baddeleyite-type HfO2, Al substituting for Hf (Al(Hf)), charge -1, atom: O with 3 Hf at 2.05 to 2.10 Å, 2.8 Å from the defect by r²SCAN → net Bader charge on O in the ground state -1.31 e, Δq_Bader(O) relative to the pristine bulk 0.04 e
Al2O3 (amorphous, 7.2 surface F per nm²), O atom (bonded to H and C; donating an H bond to F) of intact adsorbed HCOOH, θ = 0.90 nm⁻² by r2SCAN on r2SCAN+rVV10 geometries (remark: one small patch, and a learned potential made the glass; the surface is metastable, as it has a lower form; less sure, as electrons probably drifted into a level that the hole pulls down) → QTAIM charge of O in the presence of the core hole, including the hole's charge -0.72 e, adsorbate Bader electron gain in the core-hole state (overstates charge transfer) 0.15